4H-DyAlO3, no external stress by PBEsol (remark: not checked against measurements; the 4H hexagonal cell's phonons weren't tested) → energy relative to perovskite 564.0 meV per formula unit
bulk solid Y2O3 (Ia-3), etch reaction 1/2 Y2O3(s) + 3 Hacac(g) → Y(acac)3(g) + 1.5 H2O(g) by HSE06-D3(BJ)//r2SCAN+rVV10 (remark: only r2SCAN+rVV10 has a lab check's verdict) → overall reaction energy per removed atom -0.13 eV
second intermediate in the aqueous cleavage of the Si-Si bond of SiH2(OH)-Si(OH)3 (a cluster model of silicon) by HF, 3 further explicit waters, etchant at 1 mol/L, associative path; at this point: with the bond broken and a new group on the center by ωB97M-V/SMD//B3LYP-D4 → IAO atomic charge at the Si centre 1.42 e, intrinsic atomic orbital (IAO) charge of the departing silicon 1.00 e, Wiberg bond index of the newly formed Si–F bond 0.59
substitutional Ru on Al sites at the Σ27 (1 -4 1)/(-11 -4 5) asymmetric grain boundary (35.4°) of CsCl-type RuAl, minimum-energy configuration among those tested, 1.77 antisite atoms/nm² by PBEsol + Landauer transport (remark: the same calculation in r2SCAN missed its lab check on pure metals' clean boundaries; includes any change in the boundary's own structure; without spin, though a magnetic state lies lower) → impurity-induced excess boundary resistance (resistance × area) 0.19 fΩ m²
β-Si3N4 (P6_3/m), P–C complex (P_Si–C_Si), charge -1, C1 symmetry, local vibrational mode: the 3rd highest of 5, in a phonon gap by r2SCAN (remark: its lab check passed, but had no case like this) → harm. freq. 818 cm⁻¹
the gas-phase ion-pair formation e⁻ + Nb(O)H3 → Nb(O)H2⁺ (rearranged) + H⁻ + e⁻ by r2SCAN-D4//ωB97X-D3(BJ) (remark: not checked against measurements; a ground state's spin is unsure) → thermodynamic threshold energy at 0 K 10.21 eV
oxygen interstitial defect in a-In-Ga-O, In/Ga = 3/1, site relaxing to a peroxide at q = 0, first O: d(O–In) = 2.11, 2.13 Å, second O: d(O–In) = 2.12 Å, d(O–Ga) = 2.14 Å by HSE06 (relaxed in HSE06) (remark: a learned potential made the glass; not checked against measurements, and a related check on crystals missed; one site in one model) → Ec − ε(2−/−) 1.20 eV, ε(2−/−) − Ev 1.09 eV
amorphous WO3 with 4.1 OH per nm² (a model of tungsten's native oxide), reaction [C2H3O2]* + MoO2Cl2 → Cl* + [C2H3O2]MoO2Cl at a full inhibitor layer of acetic acid (bound by AcOH + OH* → C2H3O2* + H2O; 3.4 per nm²), 1.46 nm² cell, gas at 10 Pa by transition-state theory on HSE06-D3(BJ)//r2SCAN+rVV10 (remark: not checked against measurements; one patch of a glass that a learned potential made; with estimated vibrations) → log10 of the net turnover frequency in s⁻¹ at 250 °C, neglecting competing reactions -13.3, log10 of the net turnover frequency in s⁻¹ at 400 °C, neglecting competing reactions -10.5, log10 of the net turnover frequency in s⁻¹ at 550 °C, neglecting competing reactions -8.7